First-principles data

r²SCAN gives the (331) facet of W3Ti in Fm-3m a work function of 4.36 eV.

r²SCAN predicts that the (116) facet of ZrAl3-type InPd3 has a work function of 4.67 eV.